Simulation summary

| crystal | symmetry | case | method | arithmetic mean of the Voigt and Reuss shear moduli [GPa] | isotropic Young's modulus in the Voigt–Reuss–Hill (VRH) scheme [GPa] | stiffness matrix element C11 [GPa] | stiffness matrix element C12 [GPa] | stiffness matrix element C13 [GPa] | stiffness matrix element C33 [GPa] |
|---|---|---|---|---|---|---|---|---|---|
| NaCd2InS4 | I-42m, no. 121 | constrained to the AgCd2InS4 lattice | PET-MAD-S 1.6+D3(BJ) (machine-learned potential) | 9.21 | 26.31 | 67.23 | 58.01 | 57.52 | 65.24 |